Calculated properties

When the reaction HI* → H* + I* on Ru(0001) precovered with 2.5 acac per nm² (1.59 nm² cell, acac: acetylacetonate) is calculated with harmonic transition-state theory on r2SCAN+rVV10//rev-vdW-DF2 (remark: the same calculation in rev-vdW-DF2 missed its lab check on clean surfaces' barriers; the layer rearranges into a higher form than its reference, and a lower one may exist; a lower path, on which other bonds change too, may exist; any barrier to entering the layer is left out; the saddle is mainly another motion than the bond's breaking), the decadic logarithm of the reactive sticking coefficient at 300 °C in the absence of blocking by the layer is -1.0.

When the decomposition of surface-bound MoO2I2 to surface-bound MoOI2 and O on Mo(110) already carrying 10.7 O adatoms per nm² (supercell area of 1.12 nm²) is calculated with harmonic transition-state theory on r2SCAN+rVV10//rev-vdW-DF2 (remark: the same calculation in rev-vdW-DF2 missed its lab check on clean surfaces' barriers; the layer has a lower arrangement that the search missed; the barrier may be far too high, as the path may not begin at the reactant's lowest pose; the layer rearranges into a higher form than its reference, and a lower one may exist), the decadic logarithm of the reactive sticking coefficient at 300 °C in the absence of blocking by the layer is 0.0.

We ran harmonic transition-state theory on optB88-vdW//rev-vdW-DF2 on the reaction MoO2Cl2* → MoO2Cl* + Cl* on Si-terminated Mo3Si(110) precovered with 7.4 Cl per nm² (supercell area of 1.35 nm²) (remark: the same calculation in rev-vdW-DF2 missed its lab check on clean surfaces' barriers; the barrier may be too high, as the path starts above the reactants' lowest state; the layer rearranges into a higher form than its reference, and a lower one may exist; the saddle is mainly another motion than the bond's breaking; may be too fast, as any rise to the separated fragments isn't counted) and found that its decadic logarithm of the reactive sticking coefficient at 300 °C in the absence of blocking by the layer is -11.9.

When the reaction Ir(MeCp)(chd)* → Ir(MeCp)* + chd* on Ir(211) precovered with 5.5 H per nm² (1.82 nm² cell, chd: 1,3-cyclohexadiene) is calculated with harmonic transition-state theory on rev-vdW-DF2 (remark: this method missed its lab check on clean surfaces' barriers; may be too fast, as any rise to the separated fragments isn't counted), the decadic logarithm of the reactive sticking coefficient at 300 °C in the absence of blocking by the layer is 0.0.

We ran harmonic transition-state theory on RPBE//rev-vdW-DF2 on H loss from SiH3CH3* to form SiH2CH3* and H* on the Si-terminated (111) facet of C54-type TiSi2 already bearing 8.8 Br adatoms per nm² (supercell area of 1.36 nm²) (remark: the layer has a lower arrangement that the search missed; the surface itself rearranges; the search may have missed a lower arrangement of the layer; may include a further rebuilding of the surface; the layer is metastable) and found that its decadic logarithm of the reactive sticking coefficient at 300 °C in the absence of blocking by the layer is -19.7.

We ran harmonic transition-state theory on optB88-vdW//rev-vdW-DF2 on the reaction Co(iPr-dad)2* → Co(CH3CH(CH3)NCHCNCH(CH3)CH3)(iPr-dad)* + H* on Co/Si-terminated CoSi(100) precovered with 3.8 I per nm² (1.56 nm² cell, iPr-dad: 1,4-diisopropyl-1,4-diazabutadiene) (remark: the same calculation in rev-vdW-DF2 missed its lab check on clean surfaces' barriers; the search may have missed a lower arrangement of the layer; any barrier to entering the layer is left out; may be too fast, as any rise to the separated fragments isn't counted) and found that its decadic logarithm of the reactive sticking coefficient at 300 °C in the absence of blocking by the layer is 0.0.

We ran harmonic transition-state theory on RPBE//rev-vdW-DF2 on the reaction NiCp(NO)* → Ni(cyclo[CCHCHCHCH])(NO)* + H* on Ni/Si-terminated NiSi(111) precovered with 5.2 CH3 per nm² (supercell area of 1.16 nm²) (remark: the barrier may be too high, as the path starts above the reactants' lowest state; the layer rearranges into a higher form than its reference, and a lower one may exist; may be too fast, as any rise to the separated fragments isn't counted) and found that its decadic logarithm of the reactive sticking coefficient at 300 °C in the absence of blocking by the layer is -33.0.

When the reaction SiH2I2* → SiH2I* + I* on Si-terminated PtSi(011) (axes b < a < c) precovered with 4.4 PF3 per nm² (supercell area of 1.58 nm²) is calculated with harmonic transition-state theory on optB88-vdW//rev-vdW-DF2 (remark: the same calculation in rev-vdW-DF2 missed its lab check on clean surfaces' barriers; the layer has a lower arrangement that the search missed; the surface itself rearranges; the layer rearranges into a higher form than its reference, and a lower one may exist; the search may have missed a lower arrangement of the layer; any barrier to entering the layer is left out), the decadic logarithm of the reactive sticking coefficient at 300 °C in the absence of blocking by the layer is -3.9.

We ran harmonic transition-state theory on RPBE//rev-vdW-DF2 on the reaction CH3OH* → CH3* + OH* on Rh(211) precovered with 1.7 hfac per nm² (1.78 nm² cell, hfac: hexafluoroacetylacetonate) (remark: the layer has a lower arrangement that the search missed; the search may have missed a lower arrangement of the layer; any barrier to entering the layer is left out) and found that its decadic logarithm of the reactive sticking coefficient at 300 °C in the absence of blocking by the layer is -12.6.

We ran harmonic transition-state theory on r2SCAN+rVV10//rev-vdW-DF2 on the reaction AlH(CH3)2* → AlH(CH3)* + CH3* on Al/Ir-terminated IrAl(110) precovered with 15.6 Ir per nm² (1.02 nm² cell) (remark: the same calculation in rev-vdW-DF2 missed its lab check on clean surfaces' barriers; further bonds break past the saddle) and found that its log10 of the reactive sticking coefficient at 300 °C is 0.0.

We ran harmonic transition-state theory on rev-vdW-DF2 on the reaction AlCl3* → AlCl2* + Cl* on Al-terminated Al3Ti(110) precovered with 8.6 CH3 per nm² (supercell area of 1.4 nm²) (remark: this method missed its lab check on clean surfaces' barriers; the layer has a lower arrangement that the search missed; the barrier may be far too high, as the path may not begin at the reactant's lowest pose; the surface itself rearranges; counts from the reactant's rearranged layer; the top may be too high, as its layer is in a higher form than the reactant's; the layer is metastable; only an estimate, as no saddle converged; may be too fast, as any rise to the separated fragments isn't counted) and found that its decadic logarithm of the reactive sticking coefficient at 300 °C in the absence of blocking by the layer is -16.6.

We ran harmonic transition-state theory on optB88-vdW//rev-vdW-DF2 on the reaction Ni(tmeda)Cl2* → NiCl2* + tmeda* on Al/Ni-terminated NiAl(110) precovered with 11.0 H per nm² (1.64 nm² cell, tmeda: tetramethylethylenediamine) (remark: the same calculation in rev-vdW-DF2 missed its lab check on clean surfaces' barriers; any barrier to entering the layer is left out; only an estimate, as no saddle converged; may be too fast, as any rise to the separated fragments isn't counted) and found that its decadic logarithm of the reactive sticking coefficient at 300 °C in the absence of blocking by the layer is 0.0.